First-principles data

| compound | symmetry | observed | functional | result |
|---|---|---|---|---|
| intermetallic Ba3Rh3Sn | Cmcm, #63 | - | r2SCAN | absorption cross section per unit volume of a small sphere in water from 400 to 700 nm 17 μm²/μm³; absorption cross section per unit volume of a small sphere in water from 700 to 1350 nm 5.8 μm²/μm³ |
| Ag2SbSnTe4 | P2/m, #10 | - | r2SCAN+rVV10 | computed band-gap energy 0.00 eV |
| orthorhombic lithium indium diselenide | - | - | r2SCAN+rVV10 | average Li Bader charge 0.88 e; average In Bader charge 1.17 e; average Se Bader charge -1.02 e |
| intermetallic ScZr2Ir4Zn | R-3m, #166 | - | r2SCAN | scandium electric field gradient (Vzz) -0.30 ×10²¹ V/m²; ηQ(Sc) 0.00; Sc quadrupolar coupling constant CQ (absolute value) 1.58 MHz; maximum scandium nuclear quadrupole resonance (NQR) frequency 0.339 MHz; zirconium electric field gradient (Vzz) 0.71 ×10²¹ V/m²; ηQ(Zr) 0.00 |
| chromium(II) bromide (CrBr2) | C2/m, #12 | density 4.236 g/cm³ (monoclinic, 298 K) | r2SCAN+U+rVV10 | G 10.5 GPa; elastic modulus 26.9 GPa; Poisson's coefficient ν 0.28; calculated density 4.39 g/cm³; modulus of hydrostatic compression 17.3 GPa; universal anisotropy 2.7 |
| intermetallic Zr4RhPd | Cmmm, #65 | - | r2SCAN | 4d orbital population per Zr atom (occupied states) 3.0; Zr 4d-band center vs. EF (occupied states) -1.75 eV; 4d orbital population per Rh atom (occupied states) 8.3; Rh 4d-band center vs. EF (occupied states) -2.88 eV; 4d orbital population per Pd atom (occupied states) 9.2; Pd 4d-band center vs. EF (occupied states) -3.85 eV |
| intermetallic Pd6Ag5Sn | P2/m, #10 | - | r2SCAN | unscreened intraband plasma energy 5.09 eV; lowest of the three principal unscreened plasma energies 4.70 eV; negative of the ratio of the real to the imaginary part of the permittivity at 633 nm 0.53; percentage of solar radiation absorbed by an opaque slab 35 %; visible light transmittance of a 10 nm film 30 %; spectral width of the hyperbolic regime 0.00 eV |
| intermetallic La2RhCuAu | P21/m, #11 | - | r2SCAN | rhodium electric field gradient (Vzz) -15.0 ×10²¹ V/m²; ηQ(Rh) 0.47; copper electric field gradient (Vzz) -3.09 ×10²¹ V/m²; ηQ(Cu) 0.39; Cu quadrupolar coupling constant CQ (absolute value) 16.4 MHz; maximum copper nuclear quadrupole resonance (NQR) frequency 8.41 MHz |